DFT results

When Br substituting for Se (BrSe) in MgSe2 (space group P63/mmc, hexagonal) (site fraction 1/16) is calculated with r2SCAN, the density of states within about 0.4 eV of the Fermi level is 0.198 states/eV per atom.
When neutral Cu at an interstitial site (Cu_{i}) in Si6C5Ge (space group Cm, monoclinic) (24-atom supercell, elemental reference states) is calculated with PBE, the formation energy is 3.60 eV.
When PtSeTe (space group P-3m1) is calculated with PBE+D3(BJ) (remark: doubtful), the density of states within about 0.4 eV of the Fermi level is 0.359 states/eV per atom.
When HfNiGeSi(100) (space group Pmn21, orthorhombic) (t_film = 3.9 Å) is calculated with PBEsol, the mean distance to the nearest neighbour is 2.415 Å, the distance between the film's outermost nuclei is 2.506 Å and the shortest distance between two atoms is 2.305 Å.
When Sb2Se3 (space group Pnma) is calculated with rSCAN, the hole mass (harmonic mean over directions) is 0.429 m_e.
We ran PBE on a neutral Cr-on-Si antisite (CrSi) in CrSi2 (space group I4/mmm, tetragonal) (supercell size: 27 atoms) and found that its mean outward shift of the defect site's first shell of neighbours is 0.008 Å and its largest shift of a host atom is 0.041 Å.
When Ba2ZrSnO6 (space group P4/mmm, tetragonal) is calculated with PBEsol, the volume is 14.3 Å³/atom.
We ran r2SCAN+D3(BJ) on I substituting for Se (ISe) (site 5 of 7) in ordered AlSe0.875S0.125 (space group Pm, monoclinic) (site fraction 1/14) and found that its lattice constant a is 6.460 Å, its lattice constant b is 3.732 Å, its lattice constant c is 16.59 Å, its mean distance from the doped site to its 3 nearest neighbours is 2.832 Å and its change in volume per atom is 1.308 %.
When a sheet of 3R-MoSe2 (space group R3m) (3 layers) is calculated with PET-MAD-S 1.6+D3(BJ) (machine-learned potential), the cleavage energy is 0.47 J/m2.
When a neutral vacancy on the Al sublattice (VAl) (site 3 of 4) in ordered AlSe0.25S0.75 (space group P3m1, trigonal) (32-atom supercell, elemental reference states) is calculated with r2SCAN+D3(BJ) (remark: doubtful: it includes the strain energy of another functional's geometry), the formation energy is 3.36 eV.
When ScInN2 (space group P4/mmm) is calculated with PET-OMAD-S (machine-learned potential), the volume is 11.9 Å³/atom.
We ran LDA on V2TaNbO8 (space group Pmm2, orthorhombic) and found that its magnetic moment is 0.31 μB/atom.
Measurements on undoped AgCl (Fm-3m) find a band gap of 3.2 eV (indirect). When S substituting for Cl in rock-salt AgCl (space group Fm-3m) (6.25% S) is calculated with PBEsol, the computed widest gap near the Fermi level is 0.680 eV and the computed gap between filled and empty levels is 0.000 eV.
When a neutral Pb-on-S antisite (PbS) in rock-salt PbS (supercell size: 32 atoms, chemical potential limit: S-rich) is calculated with r2SCAN (remark: doubtful: it includes the strain energy of another functional's geometry), the formation energy is 4.39 eV.
We ran PBE on VPtNi(010) (space group Imm2, orthorhombic) (t_film = 9.1 Å) and found that its surface energy is 2.72 J/m2.
When the (11-20) surface of O3-type NaCrS2 (space group R-3m) (3.5 Å film) is calculated with r2SCAN+rVV10 (remark: doubtful), the work function is 4.07 eV.
We ran LDA on Si3GeSn2(100) (space group Imm2, orthorhombic) (H-passivated thin film, t = 6.1 Å) and found that its ionization potential is 4.52 eV.
We ran PBEsol on Pt2Mo-type MoNi2(001) (t_film = 7.6 Å) and found that its surface energy is 2.93 J/m2.
When Al substituting for Si (AlSi) (5-fold site) in LaIrSi3 (space group I4mm, tetragonal) (site fraction 1/15) is calculated with r2SCAN, the substitution energy is 0.23 eV.
When Ni substituting for Cu (NiCu) in θ-CuGa2 (space group P4/mmm, tetragonal) (site fraction 1/8) is calculated with LDA, the substitution energy is -0.82 eV.
When In2CS(11-20) (space group R3m, rhombohedral) (t_film = 5.8 Å) is calculated with PBE, the surface energy is 0.81 J/m2.
We ran PET-OMAD-S (machine-learned potential) on TiTaSi4(110) (space group F222, orthorhombic) (t_film = 6.2 Å) and found that its surface energy is 2.62 J/m2.
When BaPb3 (R-3m) is measured, a = 7.287, c = 25.77 Å (hR9) and the density is 9.62 g/cm³ (Mg3In type, single crystal, X-ray density, single-crystal X-ray diffraction). When BaPb3 (space group R-3m, rhombohedral) is calculated with PBEsol, the lattice constant a is 7.245 Å, the lattice constant c is 25.75 Å, the density is 9.690 g/cm³, the mean distance to the nearest neighbour is 3.360 Å and the shortest distance between two atoms is 3.180 Å.
When a neutral vacancy on the W sublattice (VW) (next to 6 Se) in WSSe (space group P-6m2, hexagonal) (24-atom supercell, elemental reference states) is calculated with LDA (remark: doubtful: it includes the strain energy of another functional's geometry), the formation energy is 4.93 eV.